First-principles data

Crystal; Symmetry; System; Theory; Remark; Result
ordered Sc2Hf0.5Zr0.5O5; Amm2; under biaxial strain of -1.5% in the (001) plane; MACE-MPA-0+D3(BJ) (machine-learned potential); -; "strain energy 5.668 meV atom⁻¹; ⟨σ_∥⟩ (tension positive) -4.469 GPa"
lanthanum sulfide; Pnma; under biaxial strain of +1% in the (001) plane; PET-OMat-S (machine-learned potential); -; "strain energy 1.791 meV atom⁻¹; ⟨σ_∥⟩ (tension positive) 1.128 GPa"
ordered Cd0.5Zn0.5S; P3m1; under biaxial strain of -1% in the (11-20) plane; PBEsol; -; "strain energy 1.655 meV atom⁻¹; ⟨σ_∥⟩ (tension positive) -1.052 GPa"
TiMoRh3Co3; P4mm; under biaxial strain of -0.8% in the (001) plane; PET-OMat-S (machine-learned potential); -; "strain energy 1.905 meV atom⁻¹; ⟨σ_∥⟩ (tension positive) -2.924 GPa"
Ba2ZrTiO6; Amm2; -3% biaxial strain in the (001) plane; PET-OMat-S (machine-learned potential); -; "strain energy 24.94 meV atom⁻¹; ⟨σ_∥⟩ (tension positive) -9.577 GPa"
cubic perovskite barium titanate; -; +1.5% shear, axes [110] and [001]; revTPSS; -; "strain energy 1.156 meV atom⁻¹; tangential stress 1.884 GPa"
Sb2SeTe2; -; sheet, +1% uniaxial strain along a shortest lattice vector; PET-OMat-S (machine-learned potential); -; "strain energy 0.444 meV atom⁻¹; σ_2D (uniaxial, tensile positive) 0.442 N/m"
ordered Ge0.75Si0.25; P3m1; +4.5% shear, axes [0001] and [11-20]; PET-OMat-S (machine-learned potential); -; "strain energy 5.775 meV atom⁻¹; tangential stress 1.813 GPa"
Al3P2As; P-3m1; under biaxial strain of +3% in the (0001) plane; GFN1-xTB (tight binding); -; "strain energy 11.66 meV atom⁻¹; ⟨σ_∥⟩ (tension positive) 3.736 GPa"
inverse spinel magnesium orthostannate; Imma; +1.5% shear, axes [010] and [001]; PET-MAD-S 1.6 (machine-learned potential); -; "strain energy 0.844 meV atom⁻¹; tangential stress 1.553 GPa"
raspite (lead tungstate); -; -0.5% [100] uniaxial strain; PET-OMat-S (machine-learned potential); -; "strain energy 0.068 meV atom⁻¹; uniaxial stress (tension positive) -0.255 GPa"
ordered Hf0.6Zr0.4N; Immm; under biaxial strain of -2% in the (100) plane; PET-OMAD-S (machine-learned potential); -; "strain energy 14.71 meV atom⁻¹; ⟨σ_∥⟩ (tension positive) -10.39 GPa"
ordered In0.25Ga0.75Sb; P3m1; under biaxial strain of -3% in the (0001) plane; PBE; -; "strain energy 18.43 meV atom⁻¹; ⟨σ_∥⟩ (tension positive) -3.250 GPa"
In2PAs; I-42d; +0.5% uniaxial strain along [001]; PBE; -; "strain energy 0.083 meV atom⁻¹; uniaxial stress (tension positive) 0.243 GPa"
β-quartz silica; -; -3.6% [1-100] uniaxial strain; PBEsol; -; "strain energy 6.952 meV atom⁻¹; uniaxial stress (tension positive) -4.130 GPa"
LuScTa2O8; P2; ε = -3% along [001], all other strain components zero; PBEsol; -; "strain energy 10.47 meV atom⁻¹; uniaxial stress (tension positive) -9.103 GPa"
YScN2; C2/m; +0.8% uniaxial strain along [100]; PW91; -; "strain energy 0.851 meV atom⁻¹; uniaxial stress (tension positive) 2.574 GPa"
HfSnO4; Cmmm; under biaxial strain of -1% in the (001) plane; r2SCAN; -; "strain energy 3.154 meV atom⁻¹; ⟨σ_∥⟩ (tension positive) -3.843 GPa"
M'-yttrium tantalate; -; -1% [010] uniaxial strain; PET-OMat-S (machine-learned potential); -; "strain energy 0.408 meV atom⁻¹; uniaxial stress (tension positive) -1.093 GPa"
10H-zinc sulfide; P63mc; +3% [11-20] uniaxial strain; Stillinger-Weber (force field); -; "strain energy 3.456 meV atom⁻¹; uniaxial stress (tension positive) 2.077 GPa"
ε-FeSi; P213; +0.5% biaxial strain in the (111) plane; PBE; -; "strain energy 0.748 meV atom⁻¹; ⟨σ_∥⟩ (tension positive) 2.334 GPa"
V3Sb2Se3; P-62m; ε = +2.4% along [0001], all other strain components zero; PET-OMat-S (machine-learned potential); -; "strain energy 2.976 meV atom⁻¹; uniaxial stress (tension positive) 1.994 GPa"
Ba2SrHfTi2O9; Cmmm; under biaxial strain of +2% in the (001) plane; MACE-MPA-0 (machine-learned potential); -; "strain energy 10.07 meV atom⁻¹; ⟨σ_∥⟩ (tension positive) 5.754 GPa"
scheelite-type strontium molybdate; I41/a; +1.5% shear, axes [001] and [110]; MACE-MPA-0 (machine-learned potential); -; "strain energy 0.319 meV atom⁻¹; tangential stress 0.442 GPa"
TiMoSe2S2; P-6m2; under biaxial strain of -3% in the (0001) plane; GFN1-xTB (tight binding); doubtful: it relaxed to a cell whose proportions differ from the given one's by over 8%; "strain energy 16.24 meV atom⁻¹; ⟨σ_∥⟩ (tension positive) -4.932 GPa"
FeCoNi; Imm2; +2% [100] uniaxial strain; MEAM (force field); -; "strain energy 2.505 meV atom⁻¹; uniaxial stress (tension positive) 3.407 GPa"
TaW7; C2/m; under biaxial strain of -1.5% in the (001) plane; EAM (force field); -; "strain energy 12.27 meV atom⁻¹; ⟨σ_∥⟩ (tension positive) -8.278 GPa"
NbV3O8; Cmmm; +6.75% shear, axes [001] and [100]; PET-OMat-S (machine-learned potential); -; "strain energy 15.16 meV atom⁻¹; tangential stress 6.652 GPa"
ordered Ba0.5Sr0.5ZrO3; Amm2; -0.75% [010] uniaxial strain; MACE-MPA-0 (machine-learned potential); -; "strain energy 0.540 meV atom⁻¹; uniaxial stress (tension positive) -1.528 GPa"
Na2MgSn; P63/mmc; +1% [0001] uniaxial strain; PBEsol; -; "strain energy 0.232 meV atom⁻¹; uniaxial stress (tension positive) 0.384 GPa"
cobalt monoboride; Pnma; under biaxial strain of -0.75% in the (001) plane; CHGNet 0.3.0 (machine-learned potential); -; "strain energy 0.802 meV atom⁻¹; ⟨σ_∥⟩ (tension positive) -2.234 GPa"
ordered Si0.5Ge0.5; Pmma; -2.4% [001] uniaxial strain; Tersoff (force field); -; "strain energy 4.005 meV atom⁻¹; uniaxial stress (tension positive) -2.474 GPa"